DFT results

Within RPBE, the Hg$_{Sb}$ defect in rhombohedral ScGeSbTe$_{4}$ (space group #160) (1 in every 4 substituted) is found to have a DOS within ~0.4 eV of E$_{F}$ of 0.150 states/eV per atom. The Pb$_{Nb}$ defect (site 1 of 3) in monoclinic HfTa$_{2}$Nb$_{3}$N$_{6}$ (space group #6) (1 in every 6 substituted) was studied in LAK, where its DOS within ~0.4 eV of E$_{F}$ equals 0.273 states/eV per atom. hexagonal NbWS$_{2}$Se$_{2}$ (space group #187) was studied in GFN1-xTB (tight binding), where its DOS within ~0.4 eV of E$_{F}$ equals 0.584 states/eV per atom. Within DFT-LDA, rhombohedral Ta$_{3}$CN$_{2}$ (space group #155) is found to have a DOS within ~0.4 eV of E$_{F}$ of 0.429 states/eV per atom. Within DFT (r2SCAN), the neutral V$_{Si}$ defect (site 4 of 7) in rhombohedral Si$_{7}$C$_{3}$Ge$_{4}$ (space group #160) (periodic cell with 42 atoms) is found to have a DOS within ~0.4 eV of E$_{F}$ of 0.140 states/eV per atom. Mo (space group Im-3m) was studied in DFT-LDA, where its DOS within ~0.4 eV of E$_{F}$ equals 0.682 states/eV per atom, its G$_{VRH}$ equals 129.1 GPa, its modulus of elasticity (Hill average) equals 338.9 GPa, its single-crystal elastic constant C11 equals 527.3 GPa, its single-crystal elastic constant C12 equals 189.2 GPa and its single-crystal elastic constant C44 equals 107.7 GPa. When it is measured, the shear modulus is 120 GPa (polycrystal, arc-cast), the Young's modulus is 325 GPa (bcc), the C11 is 463 GPa (single crystal, 293 K), the C12 is 176 GPa (single crystal, 293 K, ultrasonic) and the C44 is 109.2 GPa (bcc, 298 K). The C$_{N}$ defect (next to 1 Hf and 5 Ti) in monoclinic ordered Hf$_{0.2}$Ti$_{0.8}$N (space group #12) (1 in every 15 substituted) was studied in DFT (PBE), where its DOS within ~0.4 eV of E$_{F}$ equals 0.375 states/eV per atom. The Hf$_{W}$ defect (site 1 of 2) in monoclinic ordered W$_{0.75}$Mo$_{0.25}$Si$_{2}$ (space group #10) (1 in every 6 substituted) was studied in DFT (PBE), where its DOS within ~0.4 eV of E$_{F}$ equals 0.228 states/eV per atom. Within DFT-LDA, a neutral B vacancy in AlB2-type MgB2 (space group P6/mmm) (24-atom cell) is found to have a DOS within ~0.4 eV of E$_{F}$ of 0.198 states/eV per atom. Within DFT (PBEsol), the N$_{C}$ defect in cubic Mo$_{3}$Al$_{2}$C (space group #213) (1 in every 4 substituted) is found to have a DOS within ~0.4 eV of E$_{F}$ of 0.687 states/eV per atom. Within DFT-LDA, the Se$_{P}$ defect in monoclinic NbAsP (space group #12) (1 in every 12 substituted) is found to have a DOS within ~0.4 eV of E$_{F}$ of 0.186 states/eV per atom. Within DFT (PBE), the N$_{H}$ defect in tetragonal divanadium hydride (V$_{2}$H) (space group #141) (with 12.5% nitrogen) is found to have a DOS within ~0.4 eV of E$_{F}$ of 0.622 states/eV per atom.